crystal	case	method	remark	result
H₃PO₄ attack on a GeCl₃-OGeH₃ cluster representing GeO₂ with Ge–O bond rupture in aqueous medium	3 further explicit waters, etchant at 1 mol/L, associative path	LC-ωPBE-D3(BJ)/SMD//B3LYP-D4	this method missed its lab check	ΔG‡ at 25 °C (maximum rise in G from the reactants or any prior minimum) 58.9 kJ/mol; log10 of the pseudo-first-order Eyring rate constant per bond in s⁻¹ at 25 °C and 1 mol/L etchant 2.5
the gas-phase reaction TiCl4 + cyclo[CH2SiH2CH2SiH2] → Ti(CH2SiH2CH2SiH2Cl)Cl3	second reactant: a molecular model of a carbosilane ring of two Si; surface modeled: a low-k organosilicate	transition-state theory with Eckart tunneling on ωB97M-V//ωB97X-D3(BJ)	not checked against measurements; another of the model's groups binds in the highest saddle, which may lie too low	log10 k at 100 °C (high-pressure limit, k in cm³ molecule⁻¹ s⁻¹) -32.6; log10 k at 200 °C (high-pressure limit, k in cm³ molecule⁻¹ s⁻¹) -28.8; log10 k at 300 °C (high-pressure limit, k in cm³ molecule⁻¹ s⁻¹) -26.3; log10 k at 400 °C (high-pressure limit, k in cm³ molecule⁻¹ s⁻¹) -24.6